First-principles data

RuH(PF3)* → RuH* + PF3* on Ru(0001) by harmonic transition-state theory on rev-vdW-DF2 (remark: this method missed its lab check on barriers; the barrier may be far too high, as the path may not begin at the reactant's lowest pose; the path may not begin at the reactant's pose; the saddle is mainly another motion than the bond's breaking) → log10 k_b (s⁻¹ per site, unit coverages) at 300 °C 8.1
Ti(CH3C(CH2)CH3)(CH3)Cl2* → Ti(CH3)Cl2* + CH3C(CH2)CH3* on the Al-terminated Al3Ti(110) surface by harmonic transition-state theory on r2SCAN+rVV10//rev-vdW-DF2 (remark: the same calculation in rev-vdW-DF2 missed its lab check on barriers; may include the slab's own magnetism; the saddle is mainly another motion than the bond's breaking) → log10 k_b (s⁻¹ per site, unit coverages) at 300 °C 4.3
reaction IrF2* + H* → IrF* + HF* on Ir(211) precovered with 3.7 N per nm², 1.09 nm² cell by harmonic transition-state theory on r2SCAN+rVV10//rev-vdW-DF2 (remark: the same calculation in rev-vdW-DF2 missed its lab check on clean surfaces' barriers) → log10 k_b (s⁻¹ per site, unit coverages) at 300 °C 8.3
*WO(OH)Cl2 → *WO2Cl2 + *H on t-WSi2(112) (tetragonal phase, Si-terminated) by harmonic transition-state theory on r2SCAN+rVV10//rev-vdW-DF2 (remark: the same calculation in rev-vdW-DF2 missed its lab check on barriers) → log10 k_b (s⁻¹ per site, unit coverages) at 300 °C -2.7
surface step W(CO)6* + O* → W(CO)5* + CO2* on the (110) face of tungsten by harmonic transition-state theory on optB88-vdW//rev-vdW-DF2 (remark: the same calculation in rev-vdW-DF2 missed its lab check on barriers; DFT didn't follow the whole path) → log10 k_b (s⁻¹ per site, unit coverages) at 300 °C -18.1
dissociation of adsorbed SiCl3CH3 into SiCl2CH3* and Cl* on Si-terminated TaSi2(10-12) by harmonic transition-state theory on RPBE//rev-vdW-DF2 → log10 k_b (s⁻¹ per site, unit coverages) at 300 °C 2.2, log₁₀ of the surface reaction probability per collision from the gas phase at 300 °C -14.1
the reaction BH2OC(CH3)(CHC(CH3)(O))* → BHOC(CH3)(CHC(CH3)(O))* + H* on Ni(111) by harmonic transition-state theory on RPBE//rev-vdW-DF2 → log10 k_b (s⁻¹ per site, unit coverages) at 300 °C 8.1, log₁₀ of the surface reaction probability per collision from the gas phase at 300 °C -11.8
CH3NH2* → CH3* + NH2* on Si-terminated NbSi2(10-12) by harmonic transition-state theory on rev-vdW-DF2 (remark: this method missed its lab check on barriers) → log10 k_b (s⁻¹ per site, unit coverages) at 300 °C -11.4, log₁₀ of the surface reaction probability per collision from the gas phase at 300 °C -7.5
the reaction CH3Br* → CH3* + Br* on N/Ti-terminated TiN(100) by harmonic transition-state theory on RPBE//rev-vdW-DF2 → log10 k_b (s⁻¹ per site, unit coverages) at 300 °C -3.5, log₁₀ of the surface reaction probability per collision from the gas phase at 300 °C -5.5
the reaction SiH3OC(CH3)(CHC(CH3)(O))* → SiH2OC(CH3)(CHC(CH3)(O))* + H* on Co/Si-terminated CoSi(100) by harmonic transition-state theory on optB88-vdW//rev-vdW-DF2 (remark: the same calculation in rev-vdW-DF2 missed its lab check on barriers; it probably has a faster way to split) → log10 k_b (s⁻¹ per site, unit coverages) at 300 °C 9.5, log₁₀ of the surface reaction probability per collision from the gas phase at 300 °C 0.0
reaction Ir(Me-amd)* + H* → Ir* + HMe-amd* on Si-terminated IrSi(011) (axes b < a < c), HMe-amd: N,N'-dimethylacetamidine, Me-amd: N,N'-dimethylacetamidinate by harmonic transition-state theory on optB88-vdW//rev-vdW-DF2 (remark: the same calculation in rev-vdW-DF2 missed its lab check on barriers; the saddle is only one stage's, and another may be higher; DFT didn't follow the whole path) → log10 k_b (s⁻¹ per site, unit coverages) at 300 °C 8.9
SiI3OC(CH3)(CHC(CH3)(O))* → acac* + SiI3* on the Si-terminated PtSi(011) surface (b < a < c), acac: acetylacetonate by harmonic transition-state theory on optB88-vdW//rev-vdW-DF2 (remark: the same calculation in rev-vdW-DF2 missed its lab check on barriers; a pose with a barely broken bond is lower; only an estimate, as no saddle converged) → log10 k_b (s⁻¹ per site, unit coverages) at 300 °C 0.3
the reaction P2* → 2 P* on Si-terminated Mo3Si(110) by harmonic transition-state theory on optB88-vdW//rev-vdW-DF2 (remark: the same calculation in rev-vdW-DF2 missed its lab check on barriers) → log10 k_b (s⁻¹ per site, unit coverages) at 300 °C 8.3
the reaction Si3H8* → SiH3SiH2* + SiH3* on Ru/Si-terminated CsCl-type RuSi(110) by harmonic transition-state theory on rev-vdW-DF2 (remark: this method missed its lab check on barriers; a bond is so stretched that an adsorbate may be little more than its pieces; the barrier may be too low, as DFT didn't follow the whole path; it probably has a faster way to split) → log10 k_b (s⁻¹ per site, unit coverages) at 300 °C 3.0
reaction Co(acac)2* → Co(CH3C(O)CHC(CH2)O)(acac)* + H* on Al/Co-terminated CoAl(110), acac: acetylacetonate by harmonic transition-state theory on RPBE//rev-vdW-DF2 (remark: the program warned about an electronic state) → log10 k_b (s⁻¹ per site, unit coverages) at 300 °C 1.8
formation of CHCC* and H* from adsorbed CHCHC on (010)-oriented ScSi with Sc/Si surface termination (Miller indices for c < a < b) by harmonic transition-state theory on optB88-vdW//rev-vdW-DF2 (remark: the same calculation in rev-vdW-DF2 missed its lab check on barriers; the program warned about an electronic state) → log10 k_b (s⁻¹ per site, unit coverages) at 300 °C 1.8